Task: estimate the r²SCAN + T-matrix and Boltzmann transport result for titanium substituting for gallium in zinc-blende GaAs (neutral, 1 unpaired electron, 1e20 defects/cm³) (remark: this method missed its lab check; leaves out scattering by the defect's spin or reorientation).
Answer: ⟨τ$_{ph}$-def⁻¹⟩ at 0.5 THz 0.069 ns⁻¹, ⟨τ$_{ph}$-def⁻¹⟩ at 1 THz 1.4 ns⁻¹, ⟨τ$_{ph}$-def⁻¹⟩ at 1.5 THz 12 ns⁻¹, ⟨τ$_{ph}$-def⁻¹⟩ at 2 THz 59 ns⁻¹, ⟨τ$_{ph}$-def⁻¹⟩ at 3 THz 33 ns⁻¹ and ⟨τ$_{ph}$-def⁻¹⟩ at 4 THz 3.0 ns⁻¹

Task: estimate the PBEsol (partly with r²SCAN force constants) + T-matrix and Boltzmann transport result for Cr on Ge's site in diamond-cubic Ge (space group Fd-3m) (neutral, 2 unpaired electrons, 1e20 defects/cm³) (remark: the same calculation in r2SCAN missed its lab check; leaves out scattering by the defect's spin or reorientation; from a small supercell, whose images affect the defect strongly; the host's gap nearly or wholly closes in this functional; sensitive to a small gap between the defect's levels).
Answer: ⟨τ$_{ph}$-def⁻¹⟩ at 0.5 THz 0.14 ns⁻¹, ⟨τ$_{ph}$-def⁻¹⟩ at 1 THz 3.0 ns⁻¹, ⟨τ$_{ph}$-def⁻¹⟩ at 1.5 THz 41 ns⁻¹, ⟨τ$_{ph}$-def⁻¹⟩ at 2 THz 97 ns⁻¹, ⟨τ$_{ph}$-def⁻¹⟩ at 3 THz 64 ns⁻¹ and ⟨τ$_{ph}$-def⁻¹⟩ at 4 THz 5.5 ns⁻¹

Q: What does r²SCAN + T-matrix and Boltzmann transport give for an interstitial nickel atom in zinc-blende InP (space group F-43m, #216) (charge +1, 1 unpaired electron, no free-carrier scattering, 1e20 defects/cm³) (remark: this method missed its lab check on dopants that give free carriers; the defect's scattering is probably a little low; leaves out scattering by the defect's spin or reorientation)?
A: The ⟨τ$_{ph}$-def⁻¹⟩ at 0.5 THz is 0.040 ns⁻¹, the ⟨τ$_{ph}$-def⁻¹⟩ at 1 THz is 1.4 ns⁻¹, the ⟨τ$_{ph}$-def⁻¹⟩ at 1.5 THz is 31 ns⁻¹, the ⟨τ$_{ph}$-def⁻¹⟩ at 2 THz is 55 ns⁻¹ and the ⟨τ$_{ph}$-def⁻¹⟩ at 3 THz is 49 ns⁻¹.

Q: What does r²SCAN + T-matrix and Boltzmann transport give for sodium substituting for carbon in zinc-blende SiC (charge +2, 1 unpaired electron, Na relaxed off the site, no free-carrier scattering, 1e20 defects/cm³) (remark: this method missed its lab check on dopants that give free carriers; the defect's scattering is probably a little low; leaves out scattering by the defect's spin or reorientation; rough, as an atom is too loosely held to be harmonic)?
A: The ⟨τ$_{ph}$-def⁻¹⟩ at 2 THz is 1.3 ns⁻¹, the ⟨τ$_{ph}$-def⁻¹⟩ at 3 THz is 24 ns⁻¹, the ⟨τ$_{ph}$-def⁻¹⟩ at 4 THz is 68 ns⁻¹, the ⟨τ$_{ph}$-def⁻¹⟩ at 6 THz is 150 ns⁻¹, the ⟨τ$_{ph}$-def⁻¹⟩ at 8 THz is 150 ns⁻¹ and the ⟨τ$_{ph}$-def⁻¹⟩ at 12 THz is 140 ns⁻¹.

Q: What does PBEsol (partly with r²SCAN force constants) + T-matrix and Boltzmann transport give for Co on Al's site in wurtzite AlN (space group P63mc) (charge +1, 5 unpaired electrons, no free-carrier scattering, 1e20 defects/cm³) (remark: the same calculation in r2SCAN missed its lab check on dopants that give free carriers; the defect's scattering is probably a little low; leaves out scattering by the defect's spin or reorientation)?
A: The ⟨τ$_{ph}$-def⁻¹⟩ at 2 THz is 0.38 ns⁻¹, the ⟨τ$_{ph}$-def⁻¹⟩ at 3 THz is 2.3 ns⁻¹, the ⟨τ$_{ph}$-def⁻¹⟩ at 4 THz is 11 ns⁻¹, the ⟨τ$_{ph}$-def⁻¹⟩ at 6 THz is 140 ns⁻¹, the ⟨τ$_{ph}$-def⁻¹⟩ at 8 THz is 88 ns⁻¹ and the ⟨τ$_{ph}$-def⁻¹⟩ at 12 THz is 100 ns⁻¹.

Task: estimate the HSE06 (partly with r²SCAN force constants) + T-matrix and Boltzmann transport result for niobium substituting for gallium in β-Ga$_2$O$_3$ (octahedral Ga site, charge +1, 1 unpaired electron, no free-carrier scattering, 1e20 defects/cm³) (remark: the same calculation in r2SCAN missed its lab check on dopants that give free carriers; the defect's scattering is probably a little low; leaves out scattering by the defect's spin or reorientation; the longest shear waves are probably too slow).
Answer: ⟨τ$_{ph}$-def⁻¹⟩ at 1 THz 0.089 ns⁻¹

Q: What does r²SCAN + T-matrix and Boltzmann transport give for rhenium substituting for magnesium in MgO (space group Fm-3m, #225) (charge +2, 3 unpaired electrons, no free-carrier scattering, 1e20 defects/cm³) (remark: this method missed its lab check on dopants that give free carriers; the defect's scattering is probably a little low; leaves out scattering by the defect's spin or reorientation)?
A: The ⟨τ$_{ph}$-def⁻¹⟩ at 2 THz is 5.4 ns⁻¹, the ⟨τ$_{ph}$-def⁻¹⟩ at 3 THz is 54 ns⁻¹, the ⟨τ$_{ph}$-def⁻¹⟩ at 4 THz is 370 ns⁻¹, the ⟨τ$_{ph}$-def⁻¹⟩ at 6 THz is 130 ns⁻¹, the ⟨τ$_{ph}$-def⁻¹⟩ at 8 THz is 80 ns⁻¹ and the ⟨τ$_{ph}$-def⁻¹⟩ at 12 THz is 170 ns⁻¹.

Task: estimate the PBEsol (partly with r²SCAN force constants) + T-matrix and Boltzmann transport result for nitrogen substituting for oxygen in monoclinic HfO$_2$ (threefold O site, charge +4, 1 unpaired electron, N relaxed off the site, like an interstitial beside a vacancy, no free-carrier scattering, 1e20 defects/cm³) (remark: the same calculation in r2SCAN missed its lab check on dopants that give free carriers; the defect's scattering is probably a little low; leaves out scattering by the defect's spin or reorientation; the host's anharmonic force constants fit less well than usual).
Answer: ⟨τ$_{ph}$-def⁻¹⟩ at 1.5 THz 11 ns⁻¹, ⟨τ$_{ph}$-def⁻¹⟩ at 2 THz 35 ns⁻¹, ⟨τ$_{ph}$-def⁻¹⟩ at 3 THz 100 ns⁻¹, ⟨τ$_{ph}$-def⁻¹⟩ at 4 THz 130 ns⁻¹, ⟨τ$_{ph}$-def⁻¹⟩ at 6 THz 160 ns⁻¹ and ⟨τ$_{ph}$-def⁻¹⟩ at 8 THz 170 ns⁻¹

Task: estimate the r²SCAN + T-matrix and Boltzmann transport result for tin substituting for indium in ZnInGaO$_4$ (space group R3m, #160) (ordered model, charge +1, no free-carrier scattering, 1e20 defects/cm³) (remark: this method missed its lab check on dopants that give free carriers; the defect's scattering is probably a little low; the real, disordered material conducts heat much less well).
Answer: ⟨τ$_{ph}$-def⁻¹⟩ at 1.5 THz 0.18 ns⁻¹

Task: estimate the PBEsol (partly with r²SCAN force constants) + T-matrix and Boltzmann transport result for oxygen substituting for antimony in cubic GaSb (charge -1, O relaxed off the site, no free-carrier scattering, 1e20 defects/cm³) (remark: the same calculation in r2SCAN missed its lab check on dopants that give free carriers; the defect's scattering is probably a little low; from a small supercell, whose images affect the defect strongly; the host's gap nearly or wholly closes in this functional; sensitive to a small gap between the defect's levels).
Answer: ⟨τ$_{ph}$-def⁻¹⟩ at 0.5 THz 0.79 ns⁻¹, ⟨τ$_{ph}$-def⁻¹⟩ at 1 THz 33 ns⁻¹, ⟨τ$_{ph}$-def⁻¹⟩ at 1.5 THz 73 ns⁻¹, ⟨τ$_{ph}$-def⁻¹⟩ at 2 THz 110 ns⁻¹ and ⟨τ$_{ph}$-def⁻¹⟩ at 3 THz 50 ns⁻¹

Q: What does PBEsol (partly with r²SCAN force constants) + T-matrix and Boltzmann transport give for manganese substituting for zinc in zincite (ZnO) (neutral, 5 unpaired electrons, 1e20 defects/cm³) (remark: the same calculation in r2SCAN missed its lab check; leaves out scattering by the defect's spin or reorientation)?
A: The ⟨τ$_{ph}$-def⁻¹⟩ at 1.5 THz is 0.81 ns⁻¹, the ⟨τ$_{ph}$-def⁻¹⟩ at 2 THz is 3.4 ns⁻¹, the ⟨τ$_{ph}$-def⁻¹⟩ at 3 THz is 19 ns⁻¹ and the ⟨τ$_{ph}$-def⁻¹⟩ at 4 THz is 16 ns⁻¹.

Q: What does r²SCAN + T-matrix and Boltzmann transport give for arsenic substituting for tellurium in sphalerite ZnTe (charge -1, no free-carrier scattering, 1e20 defects/cm³) (remark: this method missed its lab check on dopants that give free carriers; the defect's scattering is probably a little low)?
A: The ⟨τ$_{ph}$-def⁻¹⟩ at 0.5 THz is 0.024 ns⁻¹, the ⟨τ$_{ph}$-def⁻¹⟩ at 1 THz is 0.56 ns⁻¹, the ⟨τ$_{ph}$-def⁻¹⟩ at 1.5 THz is 6.6 ns⁻¹ and the ⟨τ$_{ph}$-def⁻¹⟩ at 2 THz is 23 ns⁻¹.